First-principles data

Q: What does DFT-HSE06 give for a neutral S vacancy in a sheet of ordered NiSe0.5S1.5 (supercell of 36 atoms)?
A: The theoretical widest gap near the Fermi level is 0.587 eV and the theoretical gap between filled and empty levels is 0.587 eV.

Task: estimate the DFT-r2SCAN result for Te2 Zr1 [C2/m].
Answer: volume 27.2 Å³ per atom

Task: estimate the DFT-r2SCAN result for HfTiGe [P4/nmm].
Answer: density of states within about 0.4 eV of the Fermi level 0.722 states/eV per atom

Q: What does DFT (LDA) give for a 2D sheet of S2 Se2 V1 Zr1 [P2/m] (2 monolayers)?
A: The net moment is 0.16 μB per atom.

Task: estimate the DFT-r2SCAN result for a neutral Fe vacancy in Fe3 Mg2 P1 [R-3m] (24-atom cell, chemical potentials of the pure elements) (remark: not the ground state).
Answer: defect formation energy 1.04 eV

Q: What does DFT-HSE06 give for Se on the Br site in a sheet of Br3 Sc1 (4.17% Se substitution)?
A: The theoretical widest gap near the Fermi level is 2.017 eV, the theoretical gap between filled and empty levels is 2.017 eV, the net spin moment of the cell is 1 μB and the largest spin moment on one atom is 0.659 μB.

Q: What does HISS give for the Mo1 Ru7(11-20) surface [P-6m2] (6.8-Å-thick slab)?
A: The work function is 4.41 eV.

Q: What does DFT-PBEsol give for the Ag1 Co2 Ru1(11-20) surface [P3m1] (5.3-Å-thick slab)?
A: The density of states within about 0.2 eV of the Fermi level is 1.199 states/eV per atom, the spin polarisation near the Fermi level is -32.57 % and the largest spin moment on one atom is 1.894 μB.

Task: estimate the GAM result for a neutral W vacancy (site 3 of 3) in Nb1 S5 Se3 W3 [P3m1] (36-atom cell, chemical potentials of the pure elements) (remark: doubtful: it includes the strain energy of another functional's geometry).
Answer: defect formation energy 4.22 eV

Q: What does DFT-PBEsol give for Ce substituting for La (19-fold site) in La2Ti2SiO9 [C2/m] (1 in 4)?
A: The lattice constant a is 16.88 Å, the lattice constant b is 5.691 Å, the lattice constant c is 7.613 Å, the mean distance from the doped site to its nearest neighbour is 2.204 Å and the change in volume per atom is -0.868 %.

Q: What does DFT-HSE06 give for Bi substituting for Cu in CuCr2Te4 [I41/amd] (1 in 4)?
A: The substitution energy is 0.85 eV.

Task: estimate the DFT-PBEsol result for Bi1 O2 Sc2 [I4/mmm].
Answer: volume 16.7 Å³ per atom